Simulation summary

Q: What does RPBE on r2SCAN geometries give for the Cd interstitial (Cd_i) in TaC (tantalum(IV) carbide) (Fm-3m) (remark: not checked against measurements; it pushes an atom of C off its site)?
A: The solution energy (against bulk Cd) is 11.80 eV.

Task: estimate the PBEsol on r2SCAN geometries result for a manganese dopant on a carbon site in AlTa2C (#194) (remark: not checked against measurements).
Answer: solution energy (against bulk Mn and diamond) 5.75 eV

Task: estimate the HSE06 on r2SCAN geometries result for an added rhodium atom in borosilicate glass with B:Si = 4:15 (net charge +1, Fermi energy at midgap, cell average over ground-state sites) (remark: not checked against measurements; the glass is a bond-switching model).
Answer: solution energy (against a free Rh atom) -1.41 eV

Q: What does optB86b-vdW on r2SCAN geometries give for Ag replacing vanadium (Ag_V) in V2AlC (vanadium aluminium carbide) (P6_3/mmc) (remark: not checked against measurements)?
A: The solution energy (against bulk Ag and bulk V) is 3.49 eV.

Q: What does optB86b-vdW on r2SCAN geometries give for Si replacing N (SiN) in TaN (tantalum(III) nitride) (P-62m) (chemical-potential range limited by precipitation of the pure elements or by vacancies forming spontaneously, without other compounds as competing phases) (remark: not checked against measurements; may not be converged with the cell's size)?
A: The solution energy (Ta-rich, Si from bulk Si) is 3.75 eV and the solution energy (N-rich, Si from bulk Si) is 6.43 eV.

Q: What does HSE06 on r2SCAN geometries give for an added lanthanum atom in amorphous SiO2 of normal density made by bond switching (q = 0, average of the lowest-energy sites of the cells) (remark: not checked against measurements; the glass is a bond-switching model)?
A: The solution energy (against a free La atom) is -3.28 eV.

Q: What does RPBE on r2SCAN geometries give for Bi replacing Si (BiSi) in NiSi2 (nickel disilicide) (Fm-3m) (chemical-potential range limited by precipitation of the pure elements or by vacancies forming spontaneously, without other compounds as competing phases) (remark: not checked against measurements)?
A: The solution energy (Ni-rich, Bi from bulk Bi) is 2.25 eV and the solution energy (Si-rich, Bi from bulk Bi) is 2.72 eV.

Q: What does DD-PBE0 on r2SCAN geometries give for one extra Ni atom in phosphosilicate glass whose P:Si atomic ratio is 1:8 (q = 0, average of the lowest-energy sites of the cells) (remark: not checked against measurements; the glass is a bond-switching model; this method may prefer other sites)?
A: The solution energy (against a free Ni atom) is -0.82 eV.

Task: estimate the PBEsol on rescaled r2SCAN geometries result for interstitial Cl in Nb (Im-3m) (most stable site, Cl next to 6 Nb, Cl taken from HCl with release of H2) (remark: not checked against measurements).
Answer: solution energy (without zero-point energy) 1.77 eV and solution energy (with zero-point energy from r2SCAN) 1.79 eV

Task: estimate the rev-vdW-DF2 on r2SCAN+rVV10 geometries result for one triplet O2 molecule in Al2O3 (amorphous) (site of lowest insertion energy in one supercell, nearest atom of the unperturbed glass 2.36 Å from its center, tightest contact O–Al 2.37 Å) (remark: not checked against measurements; a learned potential made the glass; the search can miss sites where the gas takes an electron or reacts).
Answer: solution energy (from the free gas, negative if bound) 0.57 eV

Task: estimate the RPBE on r2SCAN geometries result for Mg on Ni's site in Ni2Si (Pnma) (the lowest of the inequivalent sites) (remark: not checked against measurements).
Answer: solution energy (against bulk Mg and bulk Ni) 1.12 eV

Q: What does RPBE on r2SCAN geometries give for La replacing Ti (LaTi) in TiB2 (titanium diboride) (P6/mmm) (remark: not checked against measurements; may not be converged with the cell's size)?
A: The solution energy (against bulk La and bulk Ti) is 6.88 eV.

Q: What does DD-PBE0 on r2SCAN geometries give for one extra Ag atom in phosphosilicate glass whose P:Si atomic ratio is 1:8 (net charge +1, Fermi energy at midgap, cell average over ground-state sites) (remark: not checked against measurements; the glass is a bond-switching model)?
A: The solution energy (against a free Ag atom) is -1.97 eV.

Task: estimate the RPBE on rescaled r2SCAN geometries result for one Cl atom captured by the Ti monovacancy in TiSi2 (titanium disilicide) (Cmcm) (Cl coordinated by 8 Si, vacancy formation energy included, Cl from HCl releasing H2, removed Ti referenced to elemental Ti) (remark: not checked against measurements).
Answer: solution energy (without zero-point energy) 6.64 eV and solution energy (with zero-point energy from r2SCAN) 6.63 eV

Q: What does optB86b-vdW on r2SCAN geometries give for In on Nb's site in Nb4N3 (I4/mmm) (the lowest of the inequivalent sites) (remark: not checked against measurements)?
A: The solution energy (against bulk In and bulk Nb) is 3.66 eV.

Task: estimate the r2SCAN result for Fe replacing Mo (FeMo) in Mo2C (molybdenum hemicarbide) (Pbcn) (remark: not checked against measurements).
Answer: solution energy (against bulk Fe and bulk Mo) 0.90 eV